DFT results

HSEsol run on MgTeO₄ [I4̄, tetragonal] (remark: doubtful) finished: harmonic mean of the directional hole effective masses = 7.565 m_0
DFT (PBEsol) run on Pt₈Re [I4/mmm, tetragonal] (remark: without LO-TO splitting) finished: maximum zone-center phonon frequency (no LO-TO splitting) = 178 1/cm
HSE06+BSE run on SrBa₂H₃O₃Br₃ [R3, rhombohedral], uniaxial [112̄0] strain of +2% finished: BSE refractive index at 589 nm = 1.917
r2SCAN+rVV10 run on PdTeSe [P2₁/c, monoclinic], uniaxial [010] strain of -0.8% finished: lowest zone-center optical phonon frequency (negative if imaginary) = 36.15 1/cm
HSE06 hybrid DFT run on AlInAu₂S₂Se₂ [P1, triclinic] (remark: without LO-TO splitting) finished: maximum zone-center phonon frequency (no LO-TO splitting) = 415 1/cm
r2SCAN meta-GGA run on Hf₄N [Cmmm, orthorhombic], lattice parameters set to Ti₄N values finished: nearest-neighbor distance averaged over all atoms = 2.086 angstrom, mean distance between the Hf site and its first-shell neighbors = 2.099 angstrom
r2SCAN meta-GGA run on GaBa [R3̄m, rhombohedral], uniaxial [112̄0] strain of +1.5% finished: atomic volume = 40 Å^3/atom
DFT (PBEsol) run on InLa₂Si [Fm3̄m, cubic] (remark: without LO-TO splitting) finished: maximum zone-center phonon frequency (no LO-TO splitting) = 180 1/cm